bare β-Ga2O3(010), surface O atom (bonded to 2 Ga, and to Si of the adsorbate; level with the adsorbate-free surface's top heavy atom) beside reacted SiH2I2 (split into SiH2 (on O) and 2 × I (on Ga)), coverage 0.73 per nm² by r²SCAN+rVV10 (remark: the surface is metastable, as it has a lower form; other products may be lower) -> shortest bond length O-Ga 1.90 Å, longest bond length O-Ga 2.08 Å, bond length O-Si (to the adsorbate) 1.66 Å